First-principles data

Formula, Symmetry, Method, Result
Li2PtH3, Immm, DFT (r2SCAN), phonon-limited resistivity at 300 K along the best direction 4.63 μΩ cm; ratio of the highest to the lowest resistivity by direction 118.24; phonon-limited resistivity at 77 K by Ziman's formula in r2SCAN 1.01 μΩ cm; rise of the phonon-limited resistivity with temperature at 300 K in r2SCAN 0.523 % per K; Drude lifetime of the electrons at 300 K in r2SCAN 17.3 fs; plasma energy in r2SCAN 5.82 eV
LuH, "P-3m1, No. 164", DFT (PBEsol), phonon-limited resistivity at 300 K along the best direction 15.50 μΩ cm; ratio of the highest to the lowest resistivity by direction 3.64; phonon-limited resistivity at 77 K by Ziman's formula 4.17 μΩ cm; rise of the phonon-limited resistivity with temperature at 300 K 0.38 % per K; Drude lifetime of the electrons at 300 K 17.7 fs; plasma energy in PBEsol 3.68 eV
WC-type MoN, -, DFT (PBEsol), phonon-limited resistivity at 300 K along the best direction 15.57 μΩ cm; ratio of the highest to the lowest resistivity by direction 1.27; phonon-limited resistivity at 77 K by Ziman's formula 1.45 μΩ cm; rise of the phonon-limited resistivity with temperature at 300 K 0.43 % per K; Drude lifetime of the electrons at 300 K 4.4 fs; plasma energy in PBEsol 7.84 eV
SnHf2B2, "P63/mmc, No. 194", DFT (r2SCAN), phonon-limited resistivity at 300 K along the best direction 7.18 μΩ cm; ratio of the highest to the lowest resistivity by direction 1.68; phonon-limited resistivity at 77 K by Ziman's formula in r2SCAN 1.19 μΩ cm; rise of the phonon-limited resistivity with temperature at 300 K in r2SCAN 0.397 % per K; Drude lifetime of the electrons at 300 K in r2SCAN 21.4 fs; plasma energy in r2SCAN 5.25 eV
Fe2CoRh, Fm-3m, DFT (PBEsol), phonon-limited resistivity at 300 K along the best direction 3.92 μΩ cm; mean spin polarisation of a current that phonons alone scatter 94 %; size of the mean spin polarisation of a current that phonons alone scatter 94 %; largest spin polarisation along any direction of a current that phonons alone scatter 94 %
PbInNi3S2, "R-3m, No. 166", DFT (PBEsol), phonon-limited resistivity at 300 K along the best direction 28.62 μΩ cm; ratio of the highest to the lowest resistivity by direction 2.86; phonon-limited resistivity at 77 K by Ziman's formula 6.21 μΩ cm; rise of the phonon-limited resistivity with temperature at 300 K 0.37 % per K; Drude lifetime of the electrons at 300 K 11.6 fs; plasma energy in PBEsol 3.40 eV
ScZr2ON2, I4/mmm, DFT (PBEsol), phonon-limited resistivity at 300 K along the best direction 11.61 μΩ cm; ratio of the highest to the lowest resistivity by direction 4.18; resistivity at 300 K of a square wire 8 nm wide 20.6 μΩ cm
AlFeRh2, "Fm-3m, No. 225", DFT (PBEsol), phonon-limited resistivity at 300 K along the best direction 6.46 μΩ cm; mean spin polarisation of a current that phonons alone scatter 96 %; size of the mean spin polarisation of a current that phonons alone scatter 96 %; largest spin polarisation along any direction of a current that phonons alone scatter 96 %
OsZr2N2, "I4/mmm, No. 139", DFT (PBEsol), phonon-limited resistivity at 300 K along the best direction 39.25 μΩ cm; ratio of the highest to the lowest resistivity by direction 1.27; phonon-limited resistivity at 77 K by Ziman's formula 4.50 μΩ cm; rise of the phonon-limited resistivity with temperature at 300 K 0.44 % per K; Drude lifetime of the electrons at 300 K 7.9 fs; plasma energy in PBEsol 3.82 eV
GaPt, "Pnma, No. 62", DFT (PBEsol), phonon-limited resistivity at 300 K along the best direction 8.17 μΩ cm; ratio of the highest to the lowest resistivity by direction 3.35; phonon-limited resistivity at 77 K by Ziman's formula 2.36 μΩ cm; rise of the phonon-limited resistivity with temperature at 300 K 0.35 % per K; Drude lifetime of the electrons at 300 K 10.8 fs; plasma energy in PBEsol 6.17 eV
Ni2YbGeP, "I4mm, No. 107", DFT (r2SCAN), phonon-limited resistivity at 300 K along the best direction 12.53 μΩ cm; ratio of the highest to the lowest resistivity by direction 1.80; phonon-limited resistivity at 77 K by Ziman's formula in r2SCAN 2.79 μΩ cm; rise of the phonon-limited resistivity with temperature at 300 K in r2SCAN 0.37 % per K; Drude lifetime of the electrons at 300 K in r2SCAN 16.0 fs; plasma energy in r2SCAN 4.15 eV
Zn2KAs2, "I4/mmm, No. 139", DFT (PBEsol), phonon-limited resistivity at 300 K along the best direction 24.95 μΩ cm; ratio of the highest to the lowest resistivity by direction 20.99; phonon-limited resistivity at 77 K by Ziman's formula 7.81 μΩ cm; rise of the phonon-limited resistivity with temperature at 300 K 0.34 % per K; Drude lifetime of the electrons at 300 K 8.4 fs; plasma energy in PBEsol 3.99 eV
LiNiH3, Pm-3m, DFT (PBEsol), phonon-limited resistivity at 300 K along the best direction 4.71 μΩ cm; ratio of the highest to the lowest resistivity by direction 1.00; phonon-limited resistivity at 77 K by Ziman's formula 0.12 μΩ cm; rise of the phonon-limited resistivity with temperature at 300 K 0.64 % per K; Drude lifetime of the electrons at 300 K 26.5 fs; plasma energy in PBEsol 6.27 eV
ZnCu3Pd4, "Im-3m, No. 229", DFT (PBEsol), phonon-limited resistivity at 300 K along the best direction 2.88 μΩ cm; ratio of the highest to the lowest resistivity by direction 1.00; phonon-limited resistivity at 77 K by Ziman's formula 0.47 μΩ cm; rise of the phonon-limited resistivity with temperature at 300 K 0.359 % per K; Drude lifetime of the electrons at 300 K 62.0 fs; plasma energy in PBEsol 5.24 eV
AlAgNa, "Cmcm, No. 63", DFT (r2SCAN), phonon-limited resistivity at 300 K along the best direction 7.05 μΩ cm; ratio of the highest to the lowest resistivity by direction 6.58; phonon-limited resistivity at 77 K by Ziman's formula in r2SCAN 1.88 μΩ cm; rise of the phonon-limited resistivity with temperature at 300 K in r2SCAN 0.36 % per K; Drude lifetime of the electrons at 300 K in r2SCAN 13.9 fs; plasma energy in r2SCAN 5.76 eV
Cu2CsS2, "I4/mmm, No. 139", DFT (PBEsol), phonon-limited resistivity at 300 K along the best direction 32.82 μΩ cm; ratio of the highest to the lowest resistivity by direction 5.30; phonon-limited resistivity at 77 K by Ziman's formula 6.75 μΩ cm; rise of the phonon-limited resistivity with temperature at 300 K 0.37 % per K; Drude lifetime of the electrons at 300 K 18.2 fs; plasma energy in PBEsol 2.45 eV